Computed values

At the r2SCAN+rVV10 level, Cs3LiTh3Te8 in R-3m, #166 shows a band center ε_5s − E_VBM of occupied Te states of -10.01 eV, an electron occupation of the 5p subshell per tellurium atom of 4.7 and a band center ε_5p − E_VBM of occupied Te states of -1.56 eV.
According to r2SCAN meta-GGA, Ag9GaS6 in P1, #1 has a band center ε_3p − E_VBM of occupied S states of -3.06 eV.
According to r2SCAN+rVV10, RbCeAgS3 in Cmcm, #63 has a band center ε_4f − E_VBM of occupied Ce states of -0.72 eV, an electron occupation of the 3p subshell per sulfur atom of 4.7 and a band center ε_3p − E_VBM of occupied S states of -1.81 eV.
According to r2SCAN+rVV10, GdSeCl in Pmmn, #59 has a band center ε_3p − E_VBM of occupied Cl states of -2.93 eV.
At the r2SCAN meta-GGA level, BiCo2GaS6 in P2_1/m, #11 shows a band center ε_4s − E_VBM of occupied Ga states of -8.06 eV, an electron occupation of the 4p subshell per gallium atom of 1.7, an electron occupation of the 3p subshell per sulfur atom of 4.5 and a band center ε_3p − E_VBM of occupied S states of -3.53 eV.
According to r2SCAN+rVV10, Ag2Ge3Te4 in C2/m, #12 has a band center ε_5s − E_VBM of occupied Te states of -11.38 eV, an electron occupation of the 5p subshell per tellurium atom of 4.3 and a band center ε_5p − E_VBM of occupied Te states of -2.88 eV.
At the r2SCAN+U+rVV10 level, TlCaMnBr6 in P-3, #147 shows a band center ε_4p − E_VBM of occupied Br states of -1.93 eV.
According to r2SCAN+U+rVV10, Tl2MnSnCl6 in R-3, #148 has a band center ε_5s − E_VBM of occupied Sn states of -4.71 eV, an electron occupation of the 5p subshell per tin atom of 1.3, an electron occupation of the 3p subshell per chlorine atom of 5.5 and a band center ε_3p − E_VBM of occupied Cl states of -2.89 eV.
According to r2SCAN+rVV10, HgNpSnBr6 in P312 has a band center ε_5s − E_VBM of occupied Sn states of -5.69 eV, an electron occupation of the 5p subshell per tin atom of 1.4, an electron occupation of the 4p subshell per bromine atom of 5.3 and a band center ε_4p − E_VBM of occupied Br states of -3.14 eV.
At the r2SCAN+rVV10 level, AgAsS3 in Pnma shows a band center ε_3p − E_VBM of occupied S states of -3.69 eV.
According to r2SCAN+U, Cs2KUBr6 in Fm-3m, #225 has a band center ε_5f − E_VBM of occupied U states of -0.12 eV, an electron occupation of the 4p subshell per bromine atom of 5.5 and a band center ε_4p − E_VBM of occupied Br states of -3.42 eV.
According to r2SCAN+rVV10, Ba2LaGaS5 in P-1, #2 has a band center ε_4s − E_VBM of occupied Ga states of -7.32 eV, an electron occupation of the 4p subshell per gallium atom of 1.8, an electron occupation of the 3p subshell per sulfur atom of 5.0 and a band center ε_3p − E_VBM of occupied S states of -1.36 eV.
At the r2SCAN+rVV10 level, In2GeTe in I-42d, #122 shows a band center ε_4p − E_VBM of occupied Ge states of -2.24 eV, an electron occupation of the 5s subshell per tellurium atom of 1.7, a band center ε_5s − E_VBM of occupied Te states of -11.43 eV, an electron occupation of the 5p subshell per tellurium atom of 4.3 and a band center ε_5p − E_VBM of occupied Te states of -2.91 eV.
At the r2SCAN+rVV10 level, Cm2Se2S in Cmcm, #63 shows a band center ε_3p − E_VBM of occupied S states of -3.02 eV.
According to r2SCAN meta-GGA, Ag2Al2Se3S in C2 has a band center ε_3p − E_VBM of occupied S states of -3.26 eV.
At the r2SCAN+U level, Cs3Ag2PuCl8 in C2/m shows a band center ε_5f − E_VBM of occupied Pu states of -0.58 eV, an electron occupation of the 3p subshell per chlorine atom of 5.6 and a band center ε_3p − E_VBM of occupied Cl states of -2.61 eV.
According to r2SCAN meta-GGA, Ba2Cu2ThS5 in C2/m, #12 has a band center ε_5f − E_VBM of occupied Th states of -2.04 eV, an electron occupation of the 3p subshell per sulfur atom of 5.0 and a band center ε_3p − E_VBM of occupied S states of -2.97 eV.
According to r2SCAN meta-GGA, CaLaCuS3 in Pnma, #62 has a band center ε_3p − E_VBM of occupied S states of -3.03 eV.
At the r2SCAN meta-GGA level, CeCd3P3 in P6_3/mmc, #194 shows a band center ε_3p − E_VBM of occupied P states of -2.69 eV.
According to r2SCAN meta-GGA, Na2MnGe2S6 in Cc, #9 has a band center ε_3p − E_VBM of occupied S states of -2.43 eV.
According to r2SCAN meta-GGA, TlCrS2 in P21/m has a band center ε_3p − E_VBM of occupied S states of -2.84 eV.
At the r2SCAN meta-GGA level, Ag2GeS3 in Cmc21 shows a band center ε_3p − E_VBM of occupied S states of -3.31 eV.
At the r2SCAN+rVV10 level, BaLaCl5 in C2/c, #15 shows a band center ε_3p − E_VBM of occupied Cl states of -1.54 eV.
At the r2SCAN+rVV10 level, chalcopyrite MgGeSb2 shows a band center ε_5p − E_VBM of occupied Sb states of -2.30 eV.
According to r2SCAN+rVV10, CaAu2SnSe4 in I222, #23 has a band center ε_4p − E_VBM of occupied Se states of -2.74 eV.
According to r2SCAN+U+rVV10, MnSn2Cl6 in P42/mnm has a band center ε_3p − E_VBM of occupied Cl states of -3.00 eV.
According to r2SCAN+rVV10, Tl5Hg2I4Br5 in I4/mcm has a band center ε_5p − E_VBM of occupied I states of -1.27 eV, an electron occupation of the 4p subshell per bromine atom of 5.4 and a band center ε_4p − E_VBM of occupied Br states of -1.77 eV.
At the r2SCAN+rVV10 level, PbCdIn2I6 in R3, #146 shows a band center ε_5s − E_VBM of occupied In states of -2.47 eV, an electron occupation of the 5p subshell per indium atom of 0.9, an electron occupation of the 5p subshell per iodine atom of 5.4 and a band center ε_5p − E_VBM of occupied I states of -1.85 eV.
At the r2SCAN+rVV10 level, Tl6ICl5 in C2/m shows a band center ε_3p − E_VBM of occupied Cl states of -2.35 eV.
According to r2SCAN+rVV10, RbTlAu2S2 in Amm2, #38 has a band center ε_5d − E_VBM of occupied Au states of -3.58 eV, an electron occupation of the 3p subshell per sulfur atom of 4.8 and a band center ε_3p − E_VBM of occupied S states of -2.70 eV.
At the r2SCAN+rVV10 level, KTlSr2Cl6 in R3 shows a band center ε_3p − E_VBM of occupied Cl states of -1.44 eV.
At the r2SCAN+rVV10 level, Ra2Cu2PaSe5 in C2/m, #12 shows a band center ε_4p − E_VBM of occupied Se states of -3.91 eV.